DFT results

r2SCAN predicts that CaCF [C2/m] has a conduction-band effective mass at 11° from the a axis of 0.47 m0, an electron effective mass along b of 0.61 m0 and an electron effective mass along a direction 11° from the reciprocal axis c* of 1.6 m0.
r2SCAN+U gives PbMnO(BO3) [Pnma] a shear modulus μ of 31.6 GPa, an elastic modulus of 81.5 GPa, a Poisson's ratio ν of 0.29, a crystal density of 6.40 g/cm^3, a hydrostatic bulk modulus of 48.9 GPa and an A^U of 4.6.
r2SCAN gives La2MgAu3Ga4 [P-4m2] a stiffness coefficient c11 of 144 GPa, a stiffness coefficient c12 of 46.9 GPa, a stiffness coefficient c13 of 77.5 GPa, a stiffness coefficient c33 of 122 GPa, a stiffness coefficient c44 of 48.3 GPa and a stiffness coefficient c66 of 31.3 GPa.
r2SCAN predicts that the Mössbauer signal from 155Gd nuclei in GdWO4Cl [C2/m] has a δ(Gd) relative to the SmPd3 source of 0.59 mm/s, a nuclear quadrupole coupling constant of gadolinium of 3.30 mm/s, an EFG tensor eigenvalue V_zz for Gd of 7.50 ×10²¹ V/m² and an electric field gradient asymmetry η at the gadolinium nucleus of 0.17.
r2SCAN+rVV10 gives K3NaU3S8 [R-3m] an in-plane (ab) hole effective mass of 5.3 m0.
r2SCAN gives Ba2MgZn4Si3 [P-4m2] a reflectance at 450 nm of 52 %, a reflectance at 550 nm of 51 %, a reflectance at 633 nm of 51 % and a reflectance at 650 nm of 51 %.
r2SCAN gives AgPtPS2 [Cmc21] a bulk-to-shear modulus ratio of 3.20, a longitudinal sound velocity of 4.65 km s⁻¹, a speed of sound (transverse waves) of 2.18 km s⁻¹, a mean sound velocity v_m of 2.46 km s⁻¹, a Debye temperature θ_D of 277 K and a κ_L,min of 0.72 W m⁻¹ K⁻¹.
r2SCAN gives HP-LaPdSn a total DOS at the Fermi energy calculated with SOC of 0.25 per eV per atom.
r2SCAN + SOC predicts that C4H3O2N2I [P21] has a valence-band spin-splitting energy of 81 meV, a valence-band spin-splitting coefficient α of 0.36 eV Å and a spin splitting of the conduction band of 20 meV.
r2SCAN gives Sr2ZnSi3 [Fmmm] a density of states at the Fermi energy of 0.39 per eV per atom.
r2SCAN+rVV10 predicts that Sn2SbSe [P4mm] has a ρλ figure of merit along the worst transport axis of 39.0 ×10⁻¹⁶ Ω m².
r2SCAN gives Mn2NiPtSb2 [R3m] a shear modulus μ of 43.3 GPa, an elastic modulus of 115 GPa, a Poisson's ratio ν of 0.33, a crystal density of 9.08 g/cm^3, a hydrostatic bulk modulus of 114 GPa and an A^U of 0.16.